EAM (force field) predicts that the WMo5(100) surface (P2/m, #10) (d_slab = 8.2 Å) has a surface energy per unit area of 2.83 J m⁻².

As measured, TiC (Fm-3m) has a mean surface energy of 1.19 J/m² (polycrystal). DFT-PBE gives the (001) surface of rock-salt TiC (Fm-3m) (8.6 Å film) a surface energy per unit area of 1.71 J m⁻².

DFT-PBE gives the HfAl(11-20) surface (P-6m2, #187) (d_slab = 9.2 Å) a surface energy per unit area of 1.42 J m⁻².

SevenNet-l3i5 (machine-learned potential) gives the Ir3Rh(100) surface (I4/mmm, #139) (d_slab = 5.7 Å) a surface energy per unit area of 2.31 J m⁻².

MACE-MPA-0 (machine-learned potential) predicts that the Hf5ZrN6(100) surface (C2/m, #12) (d_slab = 6.8 Å) has a surface energy per unit area of 1.45 J m⁻².

PET-OMAD-S (machine-learned potential) predicts that the Au2In3Sn(11-20) surface (R3m, #160) (d_slab = 7.0 Å) has a surface energy per unit area of 0.64 J m⁻².

DFT-PBEsol gives the (010) surface of PtCu3 (C2/m) (5.4 Å film) a surface energy per unit area of 2.05 J m⁻².

LAK predicts that the niobium phosphide(110) surface (I4_1md, #109) (d_slab = 8.2 Å) (remark: doubtful: it includes the strain energy of another functional's geometry) has a surface energy per unit area of 1.96 J m⁻².

PET-OMAD-S (machine-learned potential) predicts that the ordered Zr0.5Ti0.5Si(010) surface (P2_1/m, #11) (d_slab = 3.7 Å) has a surface energy per unit area of 2.04 J m⁻².

WC gives the wurtzite zinc sulfide(10-10) surface (P6_3mc, #186) (d_slab = 6.6 Å) a surface energy per unit area of 0.54 J m⁻².

PET-MAD-S 1.6 (machine-learned potential) predicts that the LaPt2Si2(110) surface (P4/nmm, #129) (d_slab = 8.5 Å) has a surface energy per unit area of 1.27 J m⁻².

DFT-PBE predicts that the anatase hafnium oxide(100) surface (I4_1/amd, #141) (d_slab = 4.0 Å) has a surface energy per unit area of 0.88 J m⁻².

DFT-PBE gives the FeCoN(100) surface (Pmn2_1, #31) (d_slab = 4.2 Å) a surface energy per unit area of 1.60 J m⁻².

SevenNet-0 (machine-learned potential) gives the Sr4As2O(100) surface (I4/mmm, #139) (d_slab = 12.0 Å) a surface energy per unit area of 0.48 J m⁻².

DFT-PBEsol gives the L21 ZrCo2Sn(110) surface (d_slab = 8.8 Å) a surface energy per unit area of 1.78 J m⁻².

optB86b-vdW gives the CaBe2As2(11-20) surface (P-3m1, #164) (d_slab = 5.7 Å) (remark: doubtful: it includes the strain energy of another functional's geometry) a surface energy per unit area of 0.92 J m⁻².

PET-MAD-S 1.6 (machine-learned potential) gives the wurtzite boron nitride(10-10) surface (d_slab = 6.6 Å) a surface energy per unit area of -0.49 J m⁻².

PET-OMat-S (machine-learned potential) gives the (110) surface of B2 IrAl (Pm-3m) (8.5 Å film) a surface energy per unit area of 1.84 J m⁻².

DFT-PBE gives the L10-ordered MnGa(110) surface (d_slab = 11.5 Å) a surface energy per unit area of 1.38 J m⁻².

SevenNet-l3i5 (machine-learned potential) predicts that the FeCoB2(010) surface (Amm2, #38) (d_slab = 8.6 Å) has a surface energy per unit area of 2.71 J m⁻².

In the lab, SiC (phase not stated) shows a mean surface energy of 2.8 J/m² (ceramic). PW91 gives the (10-10) surface of SiC (P63/mmc) (12.5 Å film) (remark: doubtful: it includes the strain energy of another functional's geometry) a surface energy per unit area of 2.95 J m⁻².

PW91 predicts that the (100) surface of LaTi2TaO8 (I-4m2) (7.1 Å film) (remark: doubtful: it includes the strain energy of another functional's geometry) has a surface energy per unit area of 0.19 J m⁻².

PET-OMAD-S (machine-learned potential) gives the ordered PdGe0.5Si0.5(100) surface (Pmn2_1, #31) (d_slab = 5.2 Å) a surface energy per unit area of 1.36 J m⁻².

optB88-vdW predicts that the (100) surface of HfTiSi2 (Pmn21) (7.4 Å film) (remark: doubtful: it includes the strain energy of another functional's geometry) has a surface energy per unit area of 1.99 J m⁻².

DFT-PBE predicts that the InGaNAs(11-20) surface (P3m1, #156) (d_slab = 7.6 Å) has a surface energy per unit area of 0.42 J m⁻².

DFT-PBEsol predicts that the MgPt2Al(001) surface (P2_1, #4) (d_slab = 10.0 Å) has a surface energy per unit area of 1.32 J m⁻².

SevenNet-l3i5+D3(BJ) (machine-learned potential) gives the (11-20) surface of hexagonal Li3P (P63/mmc) (8.5 Å film) a surface energy per unit area of 1.15 J m⁻².

DFT-PBEsol gives the ordered Zr0.5Ti0.5N(010) surface (C2/m, #12) (d_slab = 9.3 Å) a surface energy per unit area of 2.70 J m⁻².

PBE+D3(BJ) predicts that the CdIn4As4S(11-20) surface (R3m, #160) (d_slab = 6.5 Å) (remark: doubtful: it includes the strain energy of another functional's geometry) has a surface energy per unit area of 0.64 J m⁻².

WC gives the rock-salt calcium telluride(110) surface (Fm-3m, #225) (d_slab = 11.1 Å) (remark: doubtful: it includes the strain energy of another functional's geometry) a surface energy per unit area of 0.69 J m⁻².

DFT-PBE predicts that the LiCaMg2(110) surface (P4/mmm, #123) (d_slab = 7.7 Å) has a surface energy per unit area of 0.58 J m⁻².

revPBE predicts that the IrSbTe(100) surface (Pca2_1, #29) (d_slab = 9.6 Å) (remark: doubtful: it includes the strain energy of another functional's geometry) has a surface energy per unit area of 0.90 J m⁻².